Computed values

TiV (P4/nmm)
functional: r2SCAN
worst-axis resistivity scaling figure of merit ρ_0 × λ: 10.6 ×10⁻¹⁶ Ω m²

Ag4Bi3GeTe8 (R-3m)
functional: r²SCAN+rVV10
worst-axis resistivity scaling figure of merit ρ_0 × λ: 46.1 ×10⁻¹⁶ Ω m²

Sc₈Co₂In (C2/m)
functional: r2SCAN
worst-axis resistivity scaling figure of merit ρ_0 × λ: 82.3 ×10⁻¹⁶ Ω m²

Nb3WRe (Cmcm)
functional: r2SCAN
worst-axis resistivity scaling figure of merit ρ_0 × λ: 14.9 ×10⁻¹⁶ Ω m²

Au₃In₂Sn₂ (C2/m)
functional: r2SCAN
worst-axis resistivity scaling figure of merit ρ_0 × λ: 14.7 ×10⁻¹⁶ Ω m²

Ca₄Rh₈P₇ (P2₁/m)
functional: r2SCAN
worst-axis resistivity scaling figure of merit ρ_0 × λ: 61.8 ×10⁻¹⁶ Ω m²

Mg₂Ir₃Ge (R3̄m)
functional: r2SCAN
worst-axis resistivity scaling figure of merit ρ_0 × λ: 17.1 ×10⁻¹⁶ Ω m²

Nd₃B₂N₄ (Immm)
functional: r2SCAN
worst-axis resistivity scaling figure of merit ρ_0 × λ: 73.8 ×10⁻¹⁶ Ω m²

Sc₁₂In₃Sn (P4/mmm)
functional: r2SCAN
worst-axis resistivity scaling figure of merit ρ_0 × λ: 32.4 ×10⁻¹⁶ Ω m²
current spin polarisation P: 28 %

MnPt₅Zn₂ (I4/mmm)
functional: r2SCAN
worst-axis resistivity scaling figure of merit ρ_0 × λ: 23.0 ×10⁻¹⁶ Ω m²

FeRhIr (I4mm)
functional: r2SCAN
worst-axis resistivity scaling figure of merit ρ_0 × λ: 12.1 ×10⁻¹⁶ Ω m²

BaNi₂Al₅ (Immm)
functional: r2SCAN
worst-axis resistivity scaling figure of merit ρ_0 × λ: 24.9 ×10⁻¹⁶ Ω m²